HSE12 run on V2Ru3Zn (P4/mmm) finished: computed E_g = 0.00 eV
PBEsol+SOC run on TiZn6Rh (Fm-3m) (remark: doubtful: it includes the strain energy of another functional's geometry) finished: formation energy per atom = -0.18 eV atom⁻¹